DFT results

Q: What does PET-OMAD-S (machine-learned potential) give for orthorhombic W2Ru5Cu in Amm2?
A: The atomic volume is 13.6 A^3/atom.

Task: estimate the GGA-PBEsol result for orthorhombic Zr4SnC2Sb in Amm2.
Answer: atomic volume 17.6 A^3/atom

Q: What does r²SCAN give for Rh4As4TeSe3 in R3?
A: The atomic volume is 18.3 A^3/atom.

Q: What does HSE06 give for orthorhombic Hf2ZrCo in Cmc21?
A: The atomic volume is 19.5 A^3/atom.

Q: What does GGA-PBEsol give for tetragonal Na2CdSiSe4 in I-42m?
A: The atomic volume is 23.2 A^3/atom.

Q: What does LDA give for YScN2 in I41/amd?
A: The atomic volume is 12.5 A^3/atom.

Task: estimate the HSE06 result for TiVO4 in C2/m.
Answer: atomic volume 11.6 A^3/atom

Task: estimate the GGA-PBEsol result for cubic TiFeIrIn in F-43m.
Answer: atomic volume 14.5 A^3/atom